Calculated properties

Task: estimate the DFT (r2SCAN) result for a Ga atom (bonded to 5 O; to 4 O without the defect; 2.37 Å from the defect) at interstitial H (charge -1; as a hydroxyl; nearest metals Ga at 2.4 Å, Zn at 2.5 Å, Ga at 2.7 Å, In at 2.9 Å and Zn at 3.0 Å) in InGaZnO4 in a low-density amorphous state at 5.53 g/cm³ (remark: such values missed their lab check; a learned potential made the glass; metals trap two of the electrons, and in HSE06 such forms are almost never as stable as charge +1; includes a lasting rearrangement of the glass).
Answer: quadrupole coupling C_Q of ⁷¹Ga 15.7 MHz and field-gradient asymmetry η 0.23

Q: What does rev-vdW-DF2 give for solid Al2(C7H8NO)2(Me)4 (C7H8NO has SMILES CC([O-])c1ccccn1) (molecular crystal, space group P2/c, 2 formula units per primitive cell, hypothetical packing copied from the Ga analogue)?
A: The density is 1.248 g/cm³ and the lattice constant along the unique axis is 8.436 Å.

Q: What does hybrid DFT (HSE06) give for Zr on Si's site in alpha-quartz SiO2 [P3221] (charge -1, spin 1/2, about C2 symmetry, nucleus: Si with 4 O at 1.60 to 1.62 Å, 4.96 Å from the atom with the most spin, mean of 2 alike) (remark: a lower, rearranged state exists)?
A: The net spin on the atom (in its Voronoi cell) is 0.001 electrons.

Task: estimate the harmonic transition-state theory on optB88-vdW//rev-vdW-DF2 result for the reaction cyclo[C(CH2)CHCHCHCH]* → cyclo[C(CH)CHCHCHCH]* + H* on Ir(211) (remark: the same calculation in rev-vdW-DF2 missed its lab check on barriers).
Answer: log10 of the forward rate constant in s⁻¹ (200 °C) 4.2, log10 of the forward rate constant in s⁻¹ (300 °C) 5.7, log10 of the forward rate constant in s⁻¹ (400 °C) 6.8, log10 of the backward rate constant in s⁻¹ (300 °C, per site at unit coverages) 6.9 and log10 of the reaction probability per collision from the gas (300 °C) 0.0

Task: estimate the HSE06 + Boltzmann transport with a constant relaxation time result for SrAu3Al2 [Pnma] (r2SCAN structure, axes b < c < a) (remark: the same calculation in r2SCAN missed its lab check on Hall coefficients for a constant mean free path; a component's sign depends on the scattering that is assumed).
Answer: ordinary weak-field Hall coefficient at 295 K (negative if electron-like) (field along a) 1.48 ×10⁻¹⁰ m³/C, ordinary weak-field Hall coefficient at 295 K (negative if electron-like) (field along b) -4.49 ×10⁻¹⁰ m³/C, ordinary weak-field Hall coefficient at 295 K (negative if electron-like) (field along c) -2.75 ×10⁻¹⁰ m³/C and ordinary weak-field Hall coefficient at 295 K (negative if electron-like) (averaged over directions) -1.92 ×10⁻¹⁰ m³/C

Q: What does rev-vdW-DF2 give for solid Ti(C11H19O4)2(NMe2)2 (C11H19O4 has SMILES CC(C)(C)OC(=O)C=C([O-])OC(C)(C)C) (molecular crystal, space group P-1, 4 formula units per primitive cell) (remark: this method missed its lab check on differences between like compounds; this functional's sublimation energies depend on the pseudopotentials)?
A: The static sublimation energy (no vibrations) is 141.9 kJ/mol, the sublimation enthalpy at 298 K (estimated as the static energy minus 2RT) is 136.9 kJ/mol, the energy to separate the crystal into unrelaxed molecules is 148.1 kJ/mol and the energy change of a free molecule on relaxing from its shape in the crystal is -6.2 kJ/mol.

Task: estimate the transition-state theory on optB88-vdW//r2SCAN+rVV10 result for the reaction C2H3O2* + H2 → AcOH + H* at a full inhibitor layer of acetic acid (bound by AcOH → C2H3O2* + ½ H2; 6.7 per nm²) on bare Cu(111) (1.48 nm² cell, gas at 10 Pa) (remark: r2SCAN+rVV10 missed its lab check on layers' densities and losses; other bonds change too).
Answer: Arrhenius activation energy of desorption of the gaseous product (250 °C) 0.64 eV and log10 of the rate constant of desorption of the gaseous product in s⁻¹ (250 °C) 11.3

Task: estimate the LAK on r2SCAN geometries result for SiGe:Bi (F-43m, [Bi] = 1.5×10²¹ cm⁻³, 6.25% of the Si sublattice) (ordered alloy, periodic array of neutral dopants, at the undoped r2SCAN lattice, no spin-orbit coupling) (remark: not checked against measurements).
Answer: energy of the conduction valley at L relative to the band edge (undoped host) 0.450 eV

Q: What does PBEsol on r2SCAN+rVV10 geometries give for rutile-phase TiO2 containing 2 Al in place of Ti and 1 vacant O site per 16 formula units (lowest arrangement found, (101) film strained 50% of the way to the lattice of IrO2, space group Cm, the ideal rutile cell's axes) (remark: not checked against measurements; the rutile cell can't hold a distortion that may lower it; functionals give different space groups; for one orientation of the dopants)?
A: The mean Born effective charge of Al along a is 3.94 e, the mean Born effective charge of Al along b is 3.89 e, the mean Born effective charge of Al along c is 3.47 e, the mean Born effective charge of Ti along a is 5.57 e, the mean Born effective charge of Ti along b is 5.46 e and the mean Born effective charge of Ti along c is 7.12 e.

Q: What does RPBE give for Ru at the symmetric Σ7 [-111] tilt grain boundary on the (321) plane in bcc Mo (one solute atom per 0.93 nm²) (remark: only its sign in r2SCAN was checked against measurements)?
A: The Rice-Wang change in the work of separation per solute atom (negative if embrittling) (solute at its most stable site on either fracture surface) is 0.04 eV.

Q: What does r2SCAN + T-matrix and Boltzmann transport give for a substitutional aluminum impurity at the gallium site (Al_Ga) in gallium monoarsenide (neutral, 1e20 defects/cm³) (remark: this method missed its lab check)?
A: The reduction of the lattice thermal conductivity at 300 K is 14 % and the added thermal resistivity at 300 K is 3.7 m K/kW.

Q: What does PBEsol (partly with r2SCAN force constants) + T-matrix and Boltzmann transport give for a substitutional germanium impurity at the gallium site (Ge_Ga) in alpha-gallium sesquioxide [#167] (charge +1, no free-carrier scattering, 1e20 defects/cm³, averaged over directions) (remark: the same calculation in r2SCAN missed its lab check on dopants that give free carriers; the defect's scattering is probably a little low)?
A: The lattice thermal conductivity at 200 K is 25.6 W/(m K), the lattice thermal conductivity at 400 K is 10.8 W/(m K) and the lattice thermal conductivity at 600 K is 7.00 W/(m K).

Task: estimate the optB88-vdW//rev-vdW-DF2 result for the dissociation of adsorbed CH3C(C)C(C)CH2 into adsorbed CH3C(C)C(C)CH and H on Ru(10-11) (remark: not checked against measurements).
Answer: reaction energy (each species adsorbed separately) 0.14 eV

Task: estimate the r2SCAN+rVV10 result for a surface W atom (bonded to H and 10 W, and to Si of the adsorbate; level with the adsorbate-free surface's top heavy atom) beside reacted SiHCl3 (split into Cl2HSi (on W) and Cl (on W)) on bare W(110) surface (coverage 0.88 per nm²) (remark: other products may be lower).
Answer: bond length W-H 1.83 Å, shortest bond length W-W 2.70 Å, longest bond length W-W 3.23 Å and bond length W-Si (to the adsorbate) 2.48 Å

Q: What does PBEsol at r2SCAN's lattice give for a substitutional boron impurity at the hafnium site (B_Hf) in monoclinic hafnium(IV) oxide (charge -1, C1 symmetry, local vibrational mode: the highest of 3) (remark: its lab check passed, but had no case like this)?
A: The harmonic wavenumber is 1274 cm-1.

Task: estimate the HSE06 on r2SCAN+rVV10 geometries result for polar orthorhombic (Pca21) HfO2 with Y on 6.25% of the cation sites and Ta on 6.25% of the cation sites (stress-free, one quasi-random Hf28Y2Ta2O64 cell, uniform polarization reversal with the polar and spacer layers swapping roles) (remark: another path to the same state is lower).
Answer: calculated band gap (at the transition state) 5.83 eV

Task: estimate the r2SCAN+rVV10 result for hydroxylated rutile SnO2(110), with 4.7 terminal OH and 4.7 bridging OH per nm² (remark: a thin slab's edges, which may be those of its other face).
Answer: valence band maximum relative to the vacuum level -7.49 eV and conduction band minimum relative to the vacuum level -5.20 eV

Q: What does DFT (r2SCAN) give for tetragonal (P42/nmc) ZrO2 with Mg on 3.12% of the cation sites and Ta on 6.25% of the cation sites (stress-free, one quasi-random Zr29Ta2MgO64 cell) (remark: not checked against measurements)?
A: The calculated band gap (counting any defect levels) is 4.42 eV.

Q: What does rev-vdW-DF2 give for Ni(dmap) adsorbed on Ni/Si-terminated NiSi(111) (dmap: 1-dimethylamino-2-propoxide) (remark: this method missed its lab check)?
A: The formation energy (against Ni(s), CH4(g), H2O(g), NH3(g) and H2(g)) is 1.55 eV.

Task: estimate the DFT-LDA result for perovskite CaTiO3 ((001) film at -2% biaxial strain, space group Pm, pseudocubic axes a ≤ b) (remark: the same calculation in r2SCAN+rVV10 missed its lab check; the cell is polar, so this may be a frozen ferroelectric's response; r2SCAN+rVV10 missed a lab check of how strain shifts anatase's soft mode).
Answer: soft-mode frequency along a 205 cm-1, soft-mode frequency along b 157 cm-1, soft-mode frequency along c 114 cm-1, soft-mode share of the ionic permittivity along a 0.63, soft-mode share of the ionic permittivity along b 0.26 and soft-mode share of the ionic permittivity along c 0.81

Q: What does PBE0-D3(BJ) give for gaseous [Zn(SiH3)2]2?
A: The dipole moment is 1.04 D, the HOMO energy is -7.11 eV, the calculated HOMO-LUMO gap is 4.54 eV, the zero-point energy is 255.4 kJ/mol, the standard entropy at 298 K is 547 J/(mol K) and the harmonic wavenumber of the strongest infrared band is 842 cm-1.

Q: What does transition-state theory on ωB97M-V//PBE0-D3(BJ) give for the gas-phase reaction AlH3(NMe3) + H2O → AlH2(OH)(NMe3) + H2 (remark: not checked against measurements; the barrier from the reactants' complex may be much higher)?
A: The log10 of the rate per molecule in s⁻¹ under 100 Pa of the co-reactant (200 °C) is -0.7, the log10 of the rate per molecule in s⁻¹ under 100 Pa of the co-reactant (300 °C) is 0.0 and the log10 of the rate per molecule in s⁻¹ under 100 Pa of the co-reactant (400 °C) is 0.4.

Task: estimate the ωB97M-V//ωB97X-D3(BJ) result for the dissociation of gaseous Si(CF3)Cl3⁻ into SiCl3 and CF3⁻ (remark: not checked against measurements).
Answer: dissociation energy at 0 K 2.73 eV

Q: What does DFT (r2SCAN) give for a substitutional fluorine impurity at the oxygen site (F_O) in sinoite (disilicon dinitride oxide) (charge -1) (remark: such values missed their lab check; the frozen core may make Si's shifts 10 to 20% too large)?
A: The initial-state Si 2p binding-energy shift from the perfect crystal (one atom 3.9 Å from the defect's centre, the higher in value of 2 sorts there) is -0.59 eV.